Simulation summary

SrTiTeO6 [P312], (10-11) surface by r²SCAN → specific surface energy 0.92 J/m2